Computed values

DFT-HSE06 predicts that a Ga vacancy near the interface of Si3N4 on the polar faces of Al0.25Ga0.75N (0.7 Å into the Al0.25Ga0.75N from interface 1, the metal face, (0001), of Al0.25Ga0.75N against Si3N4, at a site bonded to 4 N) (remark: one site in one model; this method missed its lab check) has a -1/-2 CTL relative to the Al0.25Ga0.75N VBM of 2.28 eV, a trap depth below the Al0.25Ga0.75N conduction band edge, -1/-2 transition of 1.44 eV, a -1/-2 trap level above the valence band edge of amorphous Si3N4 of 1.54 eV, a thermodynamic transition level (-1/-2), energy below the conduction band minimum of amorphous Si3N4 of 2.90 eV, a -2/-3 CTL relative to the Al0.25Ga0.75N VBM of 2.83 eV and a trap depth below the Al0.25Ga0.75N conduction band edge, -2/-3 transition of 0.89 eV.

DFT-HSE06 gives an Al vacancy near the interface of Al2O3 on Al0.25Ga0.75N(0001) (0.8 Å into the Al0.25Ga0.75N from interface 1, the Ga face, (0001), of Al0.25Ga0.75N against Al2O3, at a site bonded to 3 N + 1 O) (remark: one site in one model; includes a wider rearrangement of the stack; not converged with the cell's size; this method missed its lab check) a +2/+1 CTL relative to the Al0.25Ga0.75N VBM of 1.71 eV, a trap depth below the Al0.25Ga0.75N conduction band edge, +2/+1 transition of 2.00 eV, a +2/+1 trap level above the valence band edge of amorphous Al2O3 of 1.94 eV, a thermodynamic transition level (+2/+1), energy below the conduction band minimum of amorphous Al2O3 of 3.50 eV, a +1/-1 CTL relative to the Al0.25Ga0.75N VBM of 1.84 eV and a trap depth below the Al0.25Ga0.75N conduction band edge, +1/-1 transition of 1.87 eV.